Simulation summary

We ran PBEsol ΔSCF on r2SCAN+rVV10 geometries on a surface Hf atom (bonded to 4 O and 2 F, and to Cl of the adsorbate; 1.0 Å below the adsorbate-free surface's top heavy atom) beside intact adsorbed HfCl4 on fluorinated monoclinic HfO2(001) with 7.6 × 10¹⁴ bridging F atoms/cm² (adsorbate coverage of 0.95 per nm²) (remark: its lab check passed, but had no case like this; one of several forms of this termination; the surface is metastable, as it has a lower form; less sure for a transition metal in a compound) and found that its core-level Hf 4f7/2 binding-energy shift (relative to the substrate's own line) is 0.05 eV.